First-principles data

initially bare Rh(111), after adsorbing 8.0 S per nm², 0.75 nm² cell
functional: r2SCAN+rVV10
remark: r2SCAN+rVV10's magnetism here may be an artefact; this method missed its lab check on level shifts
work function: 5.02 eV
change in work function from the unmodified surface: -0.22 eV